Simulation summary

Task: estimate the r2SCAN+rVV10 result for Hf(NEtMe)4 adsorbed on Mo(110), with half a layer of O in threefold hollows (2×1) (intact molecule, surface coverage 0.55 nm^-2) (remark: at best metastable, as a reacted form is lower in r2SCAN+rVV10).
Answer: min. d(N–Mo), adsorbate N to surface Mo 2.42 Å, min. d(Hf–O), adsorbate Hf to surface O 2.22 Å, largest change in Hf-N bond length on adsorption 0.293 Å, largest change in C-N bond length on adsorption 0.045 Å and largest change in C-H bond length on adsorption 0.015 Å